Computed values

transition-state theory on optB88-vdW//r2SCAN+rVV10 predicts that the reaction [C4H10O3P]H* + HfCl4 → [C4H10O3P]HfCl3* + HCl at a full inhibitor layer of butylphosphonic acid (bound by BuPO3H2 → PC4H10O3* + ½ H2; 5.7 per nm²), less one molecule per cell, on pristine Ru(0001) (1.57 nm² cell, gas at 10 Pa) (remark: not checked against measurements; from a constrained structure, not a true saddle; the reference layer relaxed to a lower form; the top may be a constrained point on the way into the layer; with estimated vibrations) has a log10 of the rate constant of the reaction from the adsorbed state in s⁻¹ (250 °C) of -5.5. transition-state theory on optB88-vdW//r2SCAN+rVV10 predicts that the reaction BuCCH → C6H9* + H* (by C-H scission; BuCCH = 1-hexyne) on a-Al2O3 (7.2 OH/nm²) (1.11 nm² cell, gas at 10 Pa) (remark: r2SCAN+rVV10 missed its lab check on sticking probabilities; a lower path may exist; includes a surface proton's move; one patch of a glass that a learned potential made; the slab has a lower form; with estimated vibrations) has a log10 of the rate constant of the reaction from the adsorbed state in s⁻¹ (250 °C) of -0.9.